SnAgLu (space group P31m, no. 157), antimony replacing tin (Sb_{Sn}) (next to 3 Ag and 6 Lu), substituted fraction x = 1/9 / HSE06 / substitution energy: -0.23 eV
Sn3GeSi2 (space group Cm, no. 8), lead replacing tin (Pb_{Sn}) (site 2 of 6), substituted fraction x = 1/18 / GAM / calculated gap between the highest occupied and lowest unoccupied levels: 0.195 eV
Pd5Se8 (space group I-4m2, no. 119), neutral palladium-on-selenium antisite defect (Pd_{Se}) (3-fold site), 26-site supercell, μ_Pd at the Pd-rich limit / OFR2 (remark: doubtful: it includes the strain energy of another functional's geometry) / defect formation enthalpy ΔHf: 0.46 eV
CdK2GeSe4 (space group I-42m, no. 121), (100) facet, slab thickness = 4.0 Å / HISS / calculated smallest valence-to-conduction band gap at the same k-point: 3.552 eV
Al2La2Ge (space group Cmcm, no. 63), (100) facet, slab thickness = 4.1 Å / r2SCAN (remark: doubtful: the cells may differ in a second way, such as a distortion that only some of them made, so their differences needn't come from the stated change) / geometric slab thickness excluding atomic radii: 2.699 Å
MoTa2 (space group I4/mmm, no. 139), (110) facet, slab thickness = 4.5 Å / EAM (force field) / E_surf: 2.05 J/m2
SnInSb (space group P3m1, no. 156), (11-20) facet, slab thickness = 10.7 Å / HSE06 / WF: 4.13 eV
MgAcGeBr (space group C2/m) / B3PW91 / calculated band gap: 1.82 eV
ZnCd4S4Se (space group R3m, no. 160), (11-20) facet, slab thickness = 6.1 Å / HSE06 / electron affinity χ: 3.70 eV
AlB2-type plutonium diboride, carbon replacing boron (C_{B}), substituted fraction x = 1/24 / PBEsol (remark: not the ground state) / substitution energy: 0.31 eV
InSbSSe2 (space group P3m1, no. 156), nanosheet, number of layers: 2 / LDA / conduction-band effective mass: 0.20 m_0
SnSbTe3 (space group P21/m), sheet, 1 layer / optPBE-vdW / density of states within about 0.2 eV of the Fermi energy: 0.491 states/eV per atom
Ba3V2O8 (space group R-3m), Lu substituting for V, 1 in 4 / PBEsol (remark: doubtful: two programs disagree under PBEsol) / calculated widest band gap in the vicinity of the Fermi level: 2.294 eV; vs experimental value: undoped Ba3V2O8 (rhombohedral, R-3m): optical gap = 4.0 eV (fundamental absorption boundary, optical absorption)
HfV8Mo3 (space group P3m1), Ta substituting for V (site 4 of 4), 1 in 24 / HSE06 / density of states within about 0.4 eV of the Fermi energy: 0.462 states/eV per atom
HfTeHI (space group R3m, no. 160) / HSE06+D3(BJ) / calculated smallest valence-to-conduction band gap at the same k-point: 2.660 eV / hole eff. mass (directional harmonic avg.): 0.558 m_0
titanium disilicide (space group P3_212, no. 153), zinc replacing silicon (Zn_{Si}), substituted fraction x = 1/18 / r2SCAN / substitution energy: 1.33 eV
AlZnCo2Ir2Ti2 (space group P-4m2, no. 115), neutral zinc-on-aluminum antisite defect (Zn_{Al}), 32-atom simulation cell / r2SCAN / density of states within about 0.4 eV of the Fermi energy: 0.342 states/eV per atom / spin polarisation of the electronic states near the Fermi level: 48.34 % / net spin magnetization integrated over the cell: 3.517 μ_B / maximum site-projected spin moment: 1.041 μ_B
BiMgBaH (space group P3m1, no. 156), (11-20) facet, slab thickness = 12.0 Å / PET-OMAD-S (machine-learned potential) / E_surf: 0.59 J/m2
BiInPt5 (space group P4/mmm, no. 123) / r2SCAN+SOC / density of states within about 0.4 eV of the Fermi energy: 0.381 states/eV per atom
La2CaSbN (space group P4/mmm, no. 123) / GAM / density of states within about 0.4 eV of the Fermi energy: 1.005 states/eV per atom
ordered Sr1.5Ca0.5Zn (space group P4mm, no. 99), (110) facet, slab thickness = 8.1 Å / LDA (remark: doubtful: it includes the strain energy of another functional's geometry) / E_surf: 0.78 J/m2
HfAg4Zn5 (space group P4/mmm) / PET-MAD-S 1.6 (machine-learned potential) / shear modulus (VRH average): 27.54 GPa / Young's modulus E in the Hill approximation: 75.27 GPa / C11: 108.6 GPa / C12: 89.14 GPa / C13: 89.58 GPa / C33: 97.08 GPa
Sr2CaAu (space group Pnma), (010) surface, 5.2 Å film / HSE12s / calculated band gap: 0.00 eV
ordered In0.5Al0.5Se (space group R3m, no. 160), (11-20) facet, slab thickness = 5.6 Å / PBEsol / ionization energy: 4.97 eV